## polar orthorhombic HfO₂ (space group 29) with a cation-site Ce fraction of 6.25%, clamped to the polar phase's (111) plane at -2% biaxial strain, in its own lowest orientation, one quasi-random Hf30Ce2O64 cell
LDA results
remark: not checked against measurements
energy referenced to the polar Pca21 film: -0.3 meV per formula unit

## bare Ru(0001) slab, C atom (in C8H8O2Ru; bonded to O and Ru, and to 3 Ru of the surface; one of 2 alike) of reacted tricarbonyl(1,3-cyclohexadiene)ruthenium (split into C8H8O2Ru (on Ru) and CO (on Ru)), coverage 0.99 per nm²
r²SCAN on r²SCAN+rVV10 geometries results
remark: other products may be lower
initial-state Bader charge of C (no core hole): 0.52 e
Bader charge on core-ionised C, counting the hole's positive charge: -0.18 e
change in adsorbate Bader electron population from the ground state to the core-hole state (overestimates electron transfer): 1.08

## thermal ALD of Cu on Cu(111) from Cu(dmap)2, then (CH3)2NNH2, doses: 10 Pa for 2 s then 100 Pa for 10 s, with 5 s purges, dmap: 1-dimethylamino-2-propoxide
a mean-field microkinetic model on r²SCAN+rVV10//rev-vdW-DF2 (worse than guessing on published processes) results
remark: this model missed its lab check; the precursor already loosens a ligand as it lands; the model has no sink for the precursor's carbon, so any that stays limits growth; unlimited, CVD-like growth from an endless supply of gas, with solid C favoured
net Cu loading per cycle at T = 300 °C: 77000 atoms/nm²
net Cu loading per cycle at T = 400 °C: 120000 atoms/nm²

## amorphous SiO₂ with a methylated surface, used as a model of SiOCH, having 2.8 Si-CH₃ and 1.4 OH per square nanometer, 3-hexyne adsorbed, 1.45 nm² cell, gas at 10 Pa
transition-state theory on HSE06-D3(BJ)//r²SCAN+rVV10 results
remark: not checked against measurements; one patch of a glass that a learned potential made; the slab may have a lower form
log10 of the fractional coverage of physisorbed or chemisorbed intact molecules in equilibrium with the gas at 250 °C, not counting reactions: -5.1

## Ge–Si bond cleavage in GeH₃-SiH₃ (a cluster model of SiGe) by HF₂⁻ in aqueous solution, 3 further explicit waters, etchant at 1 mol/L, direct path with no adduct
ωB97M-V/C-PCM//B3LYP-D4 results
remark: this method missed its lab check; ωB97M-V's barriers for Ge and SiGe are far above those from measured etch rates
ΔG‡ at 25 °C (maximum rise in G from the reactants or any prior minimum): 166.7 kJ mol⁻¹
log₁₀(k_TST/s⁻¹) per bond (25 °C, [etchant] = 1 M): -16.4

## reaction AlH(iPr-amd)* → Al(iPr-amd)* + H* on Co(0001), iPr-amd: N,N'-diisopropylacetamidinate
optB88-vdW//rev-vdW-DF2 results
remark: this method puts whole depositions too far uphill
reaction energy at infinite separation of the adsorbed species: -1.34 eV

## amorphous In-Zn oxide (In:Zn = 1:3), O atom (bonded to 2 In and 2 Zn; 3.57 Å from the defect) at interstitial H (charge +1; as a hydroxyl; nearest metals Zn at 2.5 Å, In at 2.6 Å, Zn at 2.6 Å, Zn at 2.6 Å and Zn at 2.6 Å)
HSE06 on r²SCAN geometries results
remark: such values missed their lab check; a learned potential made the glass; the sign means little, as η is near 1
NQCC C_Q for ¹⁷O: 1.63 MHz

## CH₄ adsorbed on the hydroxylated monoclinic HfO₂ (001) surface (7.6 bridging OH/nm²), coverage 0.95 per nm², intact
RPBE-D3//r²SCAN+rVV10 results
remark: not checked against measurements
ΔE_ads (negative means binding): -0.24 eV

## a free-standing (100) film of 6 cation layers cut from monoclinic (P21/c) Hf0.5Zr0.5O2, Hf and Zr in alternate planes, with 2 NH3 taken up on each face per 27 Å² cell
PBEsol on r²SCAN+rVV10 geometries results
remark: not checked against measurements; sensitive to the arrangement of H
magnitude of the vacuum-level offset between the two faces: 0.01 eV

## diamond cubic Si (Fd3̄m, #227), V_Si–Ga_Si, charge -1, spin 1, about C3v symmetry, nucleus: Si with 4 Si at 2.36 to 2.37 Å, 3.97 Å from the atom with the most spin, mean of 6 alike
DD-PBE0 on HSE06 geometries results
remark: the isotropic part lacks core polarization
A_iso(²⁹Si): -10.9 MHz
²⁹Si anisotropic hyperfine parameter b (with A∥ = a + 2b): -2.00 MHz

## a-InGaZnO₄ at a low density of 5.24 g/cm³, O atom (bonded to 3 Ga at 1.85 to 1.89 Å), defect-free, quenched sample 8
LAK on r²SCAN geometries results
remark: such values missed their lab check; a learned potential made the glass
NQCC C_Q for ¹⁷O: 5.34 MHz

## initially bare rutile SnO2(110), after replacing 3.1 O per nm² by 2 Cl each, reaction O(surface) + Cl2(g) → 2 Cl(surface) + 1/2 O2(g), 1.29 nm² cell
r²SCAN+rVV10 results
remark: not checked against measurements; sensitive to the slab's thickness
average reaction energy from zero to this coverage: -1.53 eV

## gas-phase reaction SiI3CH2CHCH2 → SiI2CHCHCH2 + HI
ωB97M-V//PBE0-D3(BJ) results
remark: not checked against measurements
298 K enthalpy of reaction: 287.5 kJ mol⁻¹

## MoF₆ on the Mo/Si-terminated (110) surface of tetragonal MoSi₂
detailed balance with unit sticking on RPBE//rev-vdW-DF2 results
remark: the same calculation in rev-vdW-DF2 missed its lab check on binding energies
desorption rate constant at 200 °C, log10(k/s⁻¹): 3.9
desorption rate constant at 300 °C, log10(k/s⁻¹): 5.8
desorption rate constant at 400 °C, log10(k/s⁻¹): 7.1

## In–O scission by 2 HF(aq) in the In(OH)₂(H₂O)-OIn(OH)₂(H₂O) cluster representing In₂O₃, 3 further explicit waters, etchant at 1 mol/L, its parts already together, an alternative to the lowest path found, a path on which the metal first binds the new group
LC-ωPBE-D3(BJ)/SMD//B3LYP-D4 results
remark: this method missed its lab check; the metal has fewer neighbors than in many solids, so may react far more easily than its film; the metal may hold too few waters; ωB97M-V's barriers on metals are below measured ones; forms with a further bridge, which can be much lower, were left out
ΔG‡ at 25 °C (maximum rise in G from the reactants or any prior minimum): 39.1 kJ mol⁻¹

## a-SiCN:H with 39 at.% H (modeled as Si₃₆N₂₂C₂₈H₅₄), one Kr atom, at one cell's lowest site, centred 2.82 Å from the nearest atom of the undisturbed glass, closest contact Kr to H 2.85 Å
PBE0-D3(BJ) on r²SCAN+rVV10 geometries results
remark: not checked against measurements; the glass is a bond-switching model
dissolution energy (referenced to the free gas, negative if favorable): -0.32 eV